Calculated properties

| crystal | symmetry | system | measured | method | remark | result |
|---|---|---|---|---|---|---|
| Tl2Mg15Be15S32 | P-4 | - | - | r2SCANh | - | atomic volume 18.7 Å3/atom |
| SnSrAs$_{2}$ | #15 | - | - | HSE06 hybrid DFT | - | calculated lowest direct bandgap 1.21 eV |
| AlSc$_{2}$Cu$_{7}$Ba$_{4}$O$_{6}$ | #44 | - | - | r2SCAN, for its lowest face | - | surface formation energy per unit area 0.59 J/m2; work function Φ 1.73 eV |
| Ga$_{2}$Hg$_{6}$Se$_{9}$ | #118 | - | - | HSE06 hybrid DFT | - | ΔE$_{f}$ -0.43 eV/atom |
| TaAlCa$_{2}$O$_{6}$ | #14 | - | - | r2SCAN meta-GGA | - | B$_{0}$ 192 GPa |
| SnLi$_{4}$ | #87 | - | - | r2SCAN+rVV10 | - | atomic volume 18.1 Å3/atom |
| Ca$_{2}$Sr$_{2}$Ba$_{2}$H$_{7}$Cl$_{4}$F | #49 | - | - | HSE06 hybrid DFT | - | calculated electronic band gap E$_{g}$ with SOC included 2.78 eV |
| AlGa$_{3}$SbAs$_{3}$ | #156 | (10$\bar{1}$6) surface plane | - | r2SCAN+rVV10 | - | surface energy 0.83 J/m2 |
| MgPH | #40 | - | - | HSEsol | - | ΔE$_{f}$ -0.41 eV/atom |
| Ce$_{2}$AsO$_{2}$ | #164 | - | - | r2SCAN meta-GGA | - | ΔE$_{f}$ -2.97 eV/atom |
| NiCuP6 | Pn-3 | - | - | r2SCAN meta-GGA | - | atomic volume 15.6 Å3/atom |
| Bi$_{17}$RhMg$_{18}$CaNa$_{17}$ | #25 | - | - | HSE06 hybrid DFT | - | calculated E$_{gap}$ 0.11 eV |
| Ba$_{4}$Mn$_{4}$VO$_{28}$P$_{7}$ | #1 | - | - | r2SCAN+U | - | B$_{0}$ 57 GPa |
| GdHf$_{16}$PN$_{36}$C$_{9}$ | #143 | - | - | r2SCAN meta-GGA | the magnetic order is undecided | net magnetic moment μ 0.11 Bohr magnetons per atom |
| Au3Zn | Cmce | (401) surface | - | r2SCAN meta-GGA | - | workfunction 4.92 eV |
| AlW$_{2}$B$_{4}$ | #71 | rich: B | - | r2SCAN meta-GGA | - | surface energy of the most stable facet and termination in the B-rich limit 1.75 J/m2; work function of the most stable termination of the lowest-energy surface in the B-rich limit 4.47 eV |
| Mn$_{8}$Ca$_{7}$Si$_{17}$O$_{48}$ | #1 | (011) surface plane | - | r2SCAN+U | perhaps lowered by a distortion | surface energy 1.09 J/m2 |
| TiBe$_{2}$N$_{2}$ | #194 | - | - | r2SCANh | - | calculated E$_{gap}$ 1.31 eV |
| Al$_{2}$Sr$_{3}$O$_{6}$ | #139 | - | - | r2SCAN meta-GGA | - | volumetric mass density 4.83 g/cm3; signed distance to the hull of all other phases (positive above) 43 meV/atom; cohesive energy E$_{c}$ 5.86 eV/atom |
| Li4La2BeSiO8 | P-42m | (101) surface | - | r2SCAN meta-GGA | - | ionization energy 4.16 eV |
| BiMg$_{2}$KTe | #62 | hydrogen in an interstitial position (H$_{\mathrm{i}}$) | - | the study of a defect in HSE06 (with r2SCAN's lattice and size correction) | - | HSE06 donor charge transition level below the conduction band minimum 0.86 eV; defect acceptor charge transition level (CTL) relative to E$_{V}$ from the HSE06 hybrid functional 0.42 eV; HSE06 depth of the defect's deepest level from the nearer band edge 0.42 eV; HSE06 formation energy of H_i⁺ at the VBM (H$_{2}$ gas reference) 1.13 eV |
| Ba5Bi2Te2 | P21/c | - | - | r2SCAN+rVV10 | - | atomic volume 42.7 Å3/atom |
| Cu$_{3}$Pt$_{2}$ | #166 | (0001) surface plane | - | the study of adsorption in the RPA (on RPBE's orbitals and structures) | - | RPA energy of atop CO relative to its most stable non-atop site 0.11 eV |
| TiMn$_{2}$Sr$_{3}$O$_{9}$ | #164 | - | - | r2SCAN meta-GGA | - | B$_{0}$ 192 GPa |
| Co$_{3}$VHf$_{2}$ | #166 | - | - | r2SCAN meta-GGA | - | net magnetic moment μ 0.00 Bohr magnetons per atom |
| Ca7GeTe8F48 | R3m | - | - | r2SCAN0 | - | atomic volume 19.2 Å3/atom |
| α-GeTe | - | - | density = 6.14 g/cm³, cohesive energy = 589 kJ/mol (heats of formation) | r2SCAN+rVV10 | - | volumetric mass density 6.11 g/cm3; signed distance to the hull of all other phases (positive above) 24 meV/atom; cohesive energy E$_{c}$ 3.31 eV/atom |
| MnSbSiO$_{8}$ | #20 | - | - | r2SCAN+rVV10 | - | net magnetic moment μ 0.00 Bohr magnetons per atom |
| Ru$_{4}$CdPb$_{3}$O$_{14}$ | #166 | - | - | r2SCAN+U | the magnetic order is undecided | largest atom-resolved magnetic moment 1.15 μ_B; saturation magnetization 0.26 T; magnitude of the spin polarization at the Fermi level 33 %; FM stabilisation energy against the most favourable competing order 0.0 meV per magnetic atom |
| AlAgLiBS$_{4}$ | #82 | (123) surface plane | - | r2SCAN meta-GGA | may be polar | surface energy 0.64 J/m2 |
| ZrPbBa$_{2}$O$_{6}$ | #148 | - | - | HSE06 hybrid DFT | - | calculated lowest direct bandgap 3.78 eV |
| Hf$_{2}$Al$_{2}$Ca$_{3}$SiO$_{12}$ | #122 | - | - | r2SCAN meta-GGA | - | ΔE$_{f}$ -3.51 eV/atom |